DFT results

ordered PtPdGe0.5Si1.5 (space group Pm, No. 6) was studied in DFT-PBE, where its E_f equals -0.56 eV/atom.
Within PBE+D3(BJ), BiTaS2Se2 (space group Cm) (+1.5% uniaxial strain along [010]) is found to have a calculated electronic band gap of 0.00 eV.
La4N3F3 (space group P2/m, No. 10) (biaxially strained by -3% in the (001) plane) was studied in DFT-PBE, where its lattice parameter along the a axis equals 6.297 Å, its unit cell dimension b equals 3.808 Å, its lattice parameter c equals 7.389 Å, its theoretical density equals 6.142 g/cc, its mean nearest-neighbour distance equals 2.433 Å and its minimum distance from La to its nearest neighbors equals 2.279 Å.
Within SevenNet-l3i5 (machine-learned potential), rhombohedral barium titanate (-3.6% uniaxial deformation along [1-100]) is found to have a strain energy E_s of 8.309 meV atom⁻¹ and an applied uniaxial stress (σ > 0 for tension) of -6.619 GPa.